Ta2IrAl3 [P63/mmc] by DFT (PBEsol) => cell volume per atom 15.1 Å³ per atom